DFT results

When a v_Li⁰ center in ferroelectric LiNbO3 (40-atom cell) is calculated with PW91, the total spin moment per cell is 0.999 μB and the highest spin moment of any atom is 0.108 μB. We ran GGA-PBEsol on a v_O⁰ center (site 1 of 8) in ordered Hf0.25Ti0.75O2 (space group Cm) (36-atom cell) (remark: doubtful: the moment doesn't fit the electron count, so bands are partly filled on this k-mesh) and found that its total spin moment per cell is 0.667 μB and its highest spin moment of any atom is 0.127 μB. We ran LDA on a B_i⁰ center in 2H-CrSe2 (under +1% of biaxial strain in the (0001) plane, 24-atom cell) and found that its total spin moment per cell is 0.999 μB and its highest spin moment of any atom is 0.532 μB. When O substituting for N in LiCa3MgB3N6 (space group R-3m) (1 in 12) is calculated with GGA-PBEsol, the total spin moment per cell is 0.926 μB and the highest spin moment of any atom is 0.059 μB. When a v_Al⁰ center (site 2 of 2) in Al2Se3 (space group Cc) (30-atom cell) is calculated with r²SCAN, the total spin moment per cell is 0.998 μB and the highest spin moment of any atom is 0.222 μB. We ran GGA-PBEsol on Bi substituting for Ti in a sheet of ZrTiP2Cl2 (1 in 6) and found that its total spin moment per cell is 0.994 μB and its highest spin moment of any atom is 0.073 μB. When a v_W⁰ center in WO3 (space group Cmcm) (32-atom cell) is calculated with RPBE (remark: doubtful: the moment doesn't fit the electron count, so bands are partly filled on this k-mesh), the total spin moment per cell is 0.668 μB and the highest spin moment of any atom is 0.086 μB. When an As_S center in marcasite FeS2 (1 in 16) is calculated with GGA-PBE (remark: doubtful: the moment doesn't fit the electron count, so bands are partly filled on this k-mesh), the total spin moment per cell is 0.846 μB and the highest spin moment of any atom is 0.190 μB. When Zr substituting for Y in LaYAl2O6 (space group R32) (1 in 4) is calculated with GGA-PBE, the total spin moment per cell is 0.997 μB. We ran GGA-PBE on a v_Fe⁰ center in half-Heusler NbFeSb (24-atom cell) (remark: doubtful: the moment doesn't fit the electron count, so bands are partly filled on this k-mesh) and found that its total spin moment per cell is 1.778 μB and its highest spin moment of any atom is 0.162 μB. When Fe substituting for Ir in Zr2IrAuSn2 (space group R3m) (1 in 4) is calculated with GGA-PBEsol, the total spin moment per cell is 0.918 μB and the highest spin moment of any atom is 0.734 μB. We ran GGA-PBEsol on Ga substituting for Cd (site 3 of 6) in Cd2SSe (space group P3m1) (1 in 18) (remark: doubtful: the moment doesn't fit the electron count, so bands are partly filled on this k-mesh) and found that its total spin moment per cell is 0.553 μB and its highest spin moment of any atom is 0.067 μB. We ran optB86b-vdW on a N_Se center (next to 3 Mo) in ordered W0.5Mo0.5Se2 (space group P-6m2) (1 in 16) (remark: doubtful: the moment doesn't fit the electron count, so bands are partly filled on this k-mesh) and found that its total spin moment per cell is 0.559 μB and its highest spin moment of any atom is 0.105 μB. We ran PBEsol+D3(BJ) on a v_C⁰ center (4-fold site) in Al6C3N2 (space group R-3m) (33-atom cell) (remark: doubtful) and found that its total spin moment per cell is 0.001 μB. When As substituting for Se (site 3 of 3) in W2SSe3 (space group P3m1) (8.33% As) is calculated with HSE06 (remark: doubtful), the total spin moment per cell is 0.500 μB and the highest spin moment of any atom is 0.087 μB. When a v_Sc⁰ center in In2ScGaO6 (space group R3) (40-atom cell) is calculated with GGA-PBE, the total spin moment per cell is 3 μB and the highest spin moment of any atom is 0.452 μB. When Pb substituting for Al in GaAlAs2 (space group Pmn21) (1 in 8) is calculated with GGA-PBE (remark: doubtful), the total spin moment per cell is 0.300 μB and the highest spin moment of any atom is 0.026 μB. We ran PW91 on a Fe_Ru center in marcasite-type RuSb2 (space group Pnnm) (under -2.4% of biaxial strain in the (001) plane, 12.5% Fe) (remark: doubtful: the moment doesn't fit the electron count, so bands are partly filled on this k-mesh) and found that its total spin moment per cell is 0.555 μB and its highest spin moment of any atom is 0.777 μB. We ran GGA-PBE on a v_Cl⁰ center (5-fold site) in Suzuki-type Li6MgCl8 (space group Fm-3m) (30-atom cell) and found that its total spin moment per cell is 1 μB and its highest spin moment of any atom is 0.533 μB. We ran GGA-PBEsol on a Li_Mg⁰ center in LiMgN (space group Pnma) (24-atom cell) (remark: doubtful: the moment doesn't fit the electron count, so bands are partly filled on this k-mesh) and found that its total spin moment per cell is 0.817 μB and its highest spin moment of any atom is 0.105 μB. We ran PW91 on a v_K⁰ center in KH3F4 (space group R-3c) (32-atom cell) and found that its total spin moment per cell is 1 μB and its highest spin moment of any atom is 0.097 μB. When Sb substituting for Sn (site 4 of 4) in Sn4S7Se (space group Pm) (1 in 8) is calculated with r2SCAN+rVV10 (remark: doubtful: the moment doesn't fit the electron count, so bands are partly filled on this k-mesh), the total spin moment per cell is 0.556 μB and the highest spin moment of any atom is 0.092 μB. We ran GGA-PBEsol on a Cd_In center (site 1 of 2) in InGa2N3 (space group Cm) (1 in 4) (remark: doubtful) and found that its total spin moment per cell is 0.090 μB and its highest spin moment of any atom is 0.030 μB. We ran GGA-PBEsol on a Cd_Na center in soda niter (NaNO3) (1 in 8) (remark: doubtful: the moment doesn't fit the electron count, so bands are partly filled on this k-mesh) and found that its total spin moment per cell is 0.777 μB and its highest spin moment of any atom is 0.059 μB.